Calculated properties

compound; space group; case; method; remark; result
TiSi2; Fddd; C54 structure, axes b < a < c, in shear on (001) along [100], other stresses relaxed; PBEsol; -; "shear stress (true) at 1.4% applied shear strain 1.05 GPa; shear stress (true) at 3.5% applied shear strain 2.66 GPa; shear stress (true) at 7% applied shear strain 5.44 GPa; shear stress (true) at 10.5% applied shear strain 8.25 GPa; shear stress (true) at 14% applied shear strain 10.8 GPa; shear stress (true) at 17.5% applied shear strain 13.0 GPa"
N adatom on clean GaAs(110); -; coverage of 0.74 nm⁻²; ωB97M-V//r²SCAN+rVV10; "the same calculation in r2SCAN+rVV10 missed its lab check; a bond of the surface opens"; "adsorbate binding energy E_b (more negative = stronger binding) -3.18 eV; adsorption energy per half N2 molecule consumed, free N2 as reference 1.82 eV"
ZnInGaO4; R3m; aluminum-on-zinc substitution, ordered approximant, net defect charge +1 e, 1×10²⁶ defects/m³, e-ph scattering omitted; HSE06 (partly with r²SCAN force constants) + T-matrix and Boltzmann transport; "the same calculation in r2SCAN missed its lab check on dopants that give free carriers; the real, disordered material conducts heat much less well"; "average phonon-defect relaxation rate 1/τ at 0.5 THz, mass mismatch only 0.0016 ns⁻¹; average phonon-defect relaxation rate 1/τ at 1 THz, mass mismatch only 0.026 ns⁻¹; average phonon-defect relaxation rate 1/τ at 1.5 THz, mass mismatch only 0.13 ns⁻¹; average phonon-defect relaxation rate 1/τ at 2 THz, mass mismatch only 0.47 ns⁻¹; average phonon-defect relaxation rate 1/τ at 3 THz, mass mismatch only 5.3 ns⁻¹; average phonon-defect relaxation rate 1/τ at 4 THz, mass mismatch only 17 ns⁻¹"
Ir(211): cyclo[CH2CH2CH2CHCH]* → cyclo[CH2CH2CHCHCH]* + H*; -; -; rev-vdW-DF2; this method missed its lab check; "forward barrier E_a,fwd, referenced to the adsorbed reactant 0.23 eV; E_a,app (from the gas-phase reactant) -1.97 eV"
reaction CH3CNC* + O* → CH2CNC* + OH* on the Ru(0001) surface; -; -; RPBE//rev-vdW-DF2; not checked against measurements; reaction energy at infinite separation of the adsorbed species 0.56 eV
MoCl4* → MoCl3* + Cl* on Mo(110) precovered with 7.1 CH3/nm²; -; supercell area of 1.12 nm²; optB88-vdW//rev-vdW-DF2; the same calculation in rev-vdW-DF2 missed its lab check on clean surfaces' barriers; "forward barrier E_a,fwd, referenced to the adsorbed reactant 0.68 eV; E_a,app (from the gas-phase reactant) -1.47 eV; TS energy shift, covered minus clean surface, gas-referenced 4.01 eV"
I loss from cyclic C(CH2CH3)(SiI3)CHCHCHCH* to cyclic C(CH2CH3)(SiI2)CHCHCHCH* and adsorbed I on Si-terminated CoSi2(111); -; -; RPBE//rev-vdW-DF2; the reactant is unbound in this method, so this means little; forward barrier E_a,fwd, referenced to the adsorbed reactant 0.71 eV
bare Al(111) surface; -; "C atom (in C2H5; bonded to 2 H and C, and to Al of the surface) of reacted ZnEt2 (split into C2H5Zn (on Al) and C2H5 (on Al)), surface coverage 0.91 nm⁻²"; RPBE ΔSCF on r²SCAN+rVV10 geometries; "not checked against measurements; other products may be lower"; core-level C 1s binding-energy shift (relative to C bonded to 2 H, C and Zn in gaseous ZnEt2, after adding the adsorbate-free surface's work function) -2.28 eV